DFT results

GGA-PBE run on ZnAl2O4 spinel (Fd-3m), +3% biaxial strain in the (001) plane finished: minimum optical phonon frequency ω_min at the Γ point (imaginary modes negative) = 173.0 1/cm, average ε∞ = 3.509, isotropically averaged refractive index n(λ → ∞) = 1.873, ne − no = -0.027 [experimental value: unstrained ZnAl2O4 (spinel, Fd-3m): refractive index 1.805 (at 589 nm, artificial)]
r2SCAN meta-GGA run on TiSi (Cmmm) finished: minimum optical phonon frequency ω_min at the Γ point (imaginary modes negative) = 149.4 1/cm
GGA-PBE run on ordered Hf0.5Zr0.5N (P4/mmm), +0.8% equibiaxial strain in (001) finished: minimum optical phonon frequency ω_min at the Γ point (imaginary modes negative) = 166.5 1/cm
r2SCAN meta-GGA run on Pt2Mo-type VNi2 finished: minimum optical phonon frequency ω_min at the Γ point (imaginary modes negative) = 189.3 1/cm